Simulation summary

Crystal & Space group & Case & Theory & Remark & Zr-91 spin-dipolar hyperfine constant A$_{dip}$ (A∥ = A$_{iso}$ + 2A_dip) [MHz] \\
\hline
ordered Hf$_{0.5}$Zr$_{0.5}$O$_2$ & Pc & defect pair of H at an interstitial site and Y incorporated on the Hf sublattice, polar orthorhombic phase, Hf and Zr in alternate (001) planes, charge -1, spin 1/2, about C1 symmetry, nucleus: Zr with 7 O at 2.03 to 2.30 Å, 3.55 Å from the atom with the most spin & PBEsol on HSE06 geometries & hardly checked against measurements for such a metal; this charge is never the stable one; the orbital term is left out, and may be large; the isotropic part lacks core polarization & -0.78 \\
baddeleyite (ZrO$_2$) & - & defect pair of F incorporated on the O sublattice and C incorporated on the O sublattice, charge 0, spin 1/2, on the O site with 4 Zr at a mean 2.21 Å and the O site with 3 Zr at a mean 2.09 Å, about C1 symmetry, nucleus: Zr with 5 O at 2.03 to 2.30 Å, 1 C at 2.20 Å and 1 F at 2.35 Å, 2.2 Å from the atom with the most spin & PBEsol on HSE06 geometries & this charge is never the stable one; the isotropic part lacks core polarization & -6.22 \\